[HSE06] H-type lanthanum disilicate, neutral lanthanum vacancy defect (v_La) (site 2 of 4), simulation box of 44 atoms: calculated largest spacing between adjacent energy levels near the Fermi level = 4.527 eV, calculated energy separation between the highest filled and lowest empty states = 1.261 eV, net spin magnetization integrated over the cell = 3 μB, maximum site-projected spin moment = 0.636 μB
[HISS] Ge8Ru2AsP7 (space group P1), far pair: calculated largest spacing between adjacent energy levels near the Fermi level = 2.338 eV, calculated energy separation between the highest filled and lowest empty states = 2.338 eV
[r²SCAN+rVV10] Cu2ZnSnS4 (space group I-42m): calculated largest spacing between adjacent energy levels near the Fermi level = 0.344 eV, calculated energy separation between the highest filled and lowest empty states = 0.344 eV
[HSE06] Cd6ZnS4Se3 (space group R3m), neutral Cd vacancy (site 4 of 6), 42-atom cell (remark: doubtful: the moment doesn't fit the electron count, so bands are partly filled on this k-mesh): calculated largest spacing between adjacent energy levels near the Fermi level = 1.400 eV, calculated energy separation between the highest filled and lowest empty states = 0.000 eV, net spin magnetization integrated over the cell = 1 μB, maximum site-projected spin moment = 0.392 μB
[TASK] cinnabar (mercuric sulfide): calculated largest spacing between adjacent energy levels near the Fermi level = 2.197 eV, calculated energy separation between the highest filled and lowest empty states = 2.197 eV [expt.: band gap 2.0 eV (red form)]
[HSE06] 3C-SiC (space group F-43m), Fe substituting for Si, 1 in 27: calculated largest spacing between adjacent energy levels near the Fermi level = 1.938 eV, calculated energy separation between the highest filled and lowest empty states = 1.938 eV [expt.: undoped SiC (β (cubic, 3C), F-43m): band gap 2.3 eV]
[HSE06+SOC] wurtzite magnesium selenide (space group P63mc), antimony substituting for magnesium (Sb_Mg), 1 in every 24 substituted: calculated largest spacing between adjacent energy levels near the Fermi level = 1.342 eV, calculated energy separation between the highest filled and lowest empty states = 1.342 eV, net spin magnetization integrated over the cell = 0.956 μB, maximum site-projected spin moment = 0.491 μB, maximum on-site orbital magnetic moment (absolute value) = 0.004 μB [expt.: undoped MgSe (zinc blende, F-43m): band gap 4.05 eV (300 K)]
[revM06] monoclinic ZnBi2F8 (space group C2/m), chlorine substituting for fluorine (Cl_F) (next to 1 Bi and 1 Zn), 1 in every 32 substituted: calculated largest spacing between adjacent energy levels near the Fermi level = 7.869 eV, calculated energy separation between the highest filled and lowest empty states = 7.869 eV